Computed values

the quaternary Heusler VFeCoAl(1 1 0) surface (space group F-43m, No. 216) (6.0-Å-thick slab) was studied in PBEsol, where its density of states N(E) averaged over approximately EF ± 0.2 eV equals 0.838 states/eV per atom, its spin polarization near the Fermi level equals -5.63 % and its highest spin magnetic moment among all atomic sites equals 0.727 Bohr magnetons.

Within r2SCAN, the CuAu-I-type PtMn(1 0 1) surface (8.9-Å-thick slab) (remark: not the ground state) is found to have a density of states N(E) averaged over approximately EF ± 0.2 eV of 0.378 states/eV per atom, a spin polarization near the Fermi level of -23.20 % and a highest spin magnetic moment among all atomic sites of 4.226 Bohr magnetons.